Computed values

[r2SCAN] La2MgRh4Ge3 (space group P-4m2): shear modulus G = 35.4 GPa, E-modulus = 97.2 GPa, Poisson ratio = 0.37, ρ = 8.21 g/cm^3, bulk modulus B = 127 GPa, A^U = 0.35